Calculated properties

crystal; space group; case; theory; result
Ca2MgS3; Immm; -; WC; bulk elastic modulus 65 GPa
RuNb8; -; (101) slab, about 9 Å thick ({310} on the underlying cubic axes), with Zr for the outermost Nb; r2SCAN meta-GGA; E_vac − E_F 3.27 eV